hydroxylated m-ZrO2(-111) at a bridging OH coverage of 4.5 nm⁻², Zr atom (bonded to 4 N, and to 2 O of the surface) of intact adsorbed Zr(NMe2)4, adsorption density 0.75 nm⁻² | PBEsol ΔSCF on r2SCAN+rVV10 geometries (remark: not checked against measurements; a bond of the surface opens; less sure for a transition metal in a compound) | CLS of Zr 3d5/2 relative to Zr coordinated to 4 N in Zr(NMe2)4 vapour 0.32 eV